According to rVV10, LuHBr (space group R-3m) (remark: without LO-TO splitting) has a highest optical phonon frequency at Γ of 1127 cm^-1. At the MGGAC level, intermetallic TiMn₂Ga (space group Fm-3m) (remark: doubtful) shows a density of states within about 0.2 eV of the Fermi energy of 0.678 states/eV per atom, a mean magnitude of the group velocity on the Fermi surface of 4.305 10⁵ m/s, a spin polarisation in the vicinity of the Fermi level of -30.55 % and a highest spin moment of any atom of 3.383 μ_B.